First-principles data

With r2SCAN, we obtain for SrAg$_{5}$Bi$_{3}$ in Cmcm a density of 9.05 g/cm³, an energy above competing phases of 133 meV/atom, a cohesive energy of 2.66 eV/atom and a states at Fermi level of 0.22 per eV per atom. With HSE06, we obtain for LiMg$_{2}$BiTe in I2$_{1}$2$_{1}$2$_{1}$ a calculated least direct gap of 1.85 eV.